Simulation summary

PtSbAs (P2₁/c, no. 14), (100) facet, 12.5 Å film | DFT-PBEsol | density of states within about 0.2 eV of the Fermi level: 0.304 states/eV per atom
Pd₃Au₃Ga₂ (P-62m, no. 189), (10-10) facet, 12.2 Å film | DFT-HSE06 | density of states within about 0.2 eV of the Fermi level: 0.299 states/eV per atom
Ru4FeIr4 (I4/mmm) | DFT-PBEsol | density of states within about 0.2 eV of the Fermi level: 0.934 states/eV per atom | spin polarisation near the Fermi level: -10.54 % | largest spin moment on one atom: 1.965 μB
Y3CuAl5 (P-62m), (10-10) surface, 18.1 Å film | DFT-r2SCAN | density of states within about 0.2 eV of the Fermi level: 0.391 states/eV per atom
Ca₂LaCu (P4mm, no. 99), (110) facet, 5.1 Å film | DFT-PBEsol | density of states within about 0.2 eV of the Fermi level: 0.991 states/eV per atom
WRuB₄ (P-6m2, no. 187), (11-20) facet, 5.8 Å film | DFT-r2SCAN | density of states within about 0.2 eV of the Fermi level: 0.402 states/eV per atom
SrNiSi₂ (R3m, no. 160), (11-20) facet, 3.9 Å film | DFT-r2SCAN | density of states within about 0.2 eV of the Fermi level: 0.604 states/eV per atom
ZrTaC (C2/m, no. 12), (110) facet, 9.1 Å film | DFT-r2SCAN | density of states within about 0.2 eV of the Fermi level: 0.659 states/eV per atom
Ti6Bi2N (P-3m1) | vdW-DF2 | density of states within about 0.2 eV of the Fermi level: 1.130 states/eV per atom
YScPd₂, (110) thin film, about 7 Å thick, with Cu for the outermost Pd | DFT-r2SCAN | density of states within about 0.2 eV of the Fermi level: 0.856 states/eV per atom
TiV₂Mn (Immm, no. 71), (100) facet, 5.8 Å film | BEEF-vdW | density of states within about 0.2 eV of the Fermi level: 1.183 states/eV per atom | spin polarisation near the Fermi level: 20.86 % | largest spin moment on one atom: 3.228 μB
SrPtZn (P-6m2, no. 187) | HSE12s+SOC | density of states within about 0.2 eV of the Fermi level: 0.341 states/eV per atom | mean Fermi velocity: 7.774 10⁵ m/s
Sr2Au2Al (Fdd2), (100) surface, 5.4 Å film | DFT-r2SCAN | density of states within about 0.2 eV of the Fermi level: 0.744 states/eV per atom
Ba3O (Cmme) | DFT-r2SCAN | density of states within about 0.2 eV of the Fermi level: 1.054 states/eV per atom
IrRhZnGa (F-43m, no. 216), (110) facet, 4.2 Å film | DFT-HSE06 | density of states within about 0.2 eV of the Fermi level: 0.381 states/eV per atom
TaIr₄Al₅ (P4/mmm, no. 123), (101) facet, 8.7 Å film | SCAN+rVV10 | density of states within about 0.2 eV of the Fermi level: 0.393 states/eV per atom
YbZnPb (P6₃mc, no. 186), (10-10) facet, 12.2 Å film | GAM (remark: doubtful) | density of states within about 0.2 eV of the Fermi level: 0.518 states/eV per atom
TiPtSi2 (Pmn21), (010) surface, 16.7 Å film | r2SCAN+SOC | density of states within about 0.2 eV of the Fermi level: 0.544 states/eV per atom
Ti₅In₄Ga (P4/mmm, no. 123) | MS-B86bl | density of states within about 0.2 eV of the Fermi level: 0.713 states/eV per atom
La2CoAg (P21/m) | DFT-PBEsol | density of states within about 0.2 eV of the Fermi level: 0.748 states/eV per atom
Ta5Ru (C2/m), (110) surface, 9.2 Å film | DFT (LDA) | density of states within about 0.2 eV of the Fermi level: 0.848 states/eV per atom
Pt₃Pd (P6₃/mmc, no. 194), (0001) facet, 7.0 Å film | DFT (LDA) | density of states within about 0.2 eV of the Fermi level: 2.054 states/eV per atom
CrRh₂Te₄ (C2/m, no. 12) | DFT-HSE06 | density of states within about 0.2 eV of the Fermi level: 0.221 states/eV per atom | spin polarisation near the Fermi level: 77.33 % | largest spin moment on one atom: 3.649 μB
MgPd2 (Pnma), (001) surface, 16.2 Å film | rev-vdW-DF2 | density of states within about 0.2 eV of the Fermi level: 0.425 states/eV per atom
ZrTa₄C₅ (I4/mmm, no. 139), (110) facet, 9.0 Å film | DFT-HSE06 | density of states within about 0.2 eV of the Fermi level: 0.206 states/eV per atom
Ni₅Si (P-62m, no. 189), (10-10) facet, 7.3 Å film | DFT-r2SCAN | density of states within about 0.2 eV of the Fermi level: 1.720 states/eV per atom
Ti₃Te (Pm-3m, no. 221) | r2SCAN+SOC | density of states within about 0.2 eV of the Fermi level: 1.230 states/eV per atom
CoAl₆Ge₂ (P-62m, no. 189), (10-10) facet, 17.2 Å film | SOGGA | density of states within about 0.2 eV of the Fermi level: 0.305 states/eV per atom
Hf₂NiC (Cmcm, no. 63), (001) facet, 8.4 Å film | DFT-PBEsol | density of states within about 0.2 eV of the Fermi level: 0.728 states/eV per atom
MgScZn₃ (Cmcm, no. 63), (001) facet, 6.5 Å film | DFT-HSE06 (remark: doubtful) | density of states within about 0.2 eV of the Fermi level: 0.509 states/eV per atom
CoNi₂, (0001) thin film, about 12 Å thick ({111} on the underlying cubic axes), with Cu for the outermost Ni | MVS | density of states within about 0.2 eV of the Fermi level: 1.001 states/eV per atom | spin polarisation near the Fermi level: -72.63 % | largest spin moment on one atom: 1.880 μB
Sr₆Sb₃O₂ (I4/mmm, no. 139), (101) facet, 14.6 Å film | DFT-PBEsol | density of states within about 0.2 eV of the Fermi level: 0.596 states/eV per atom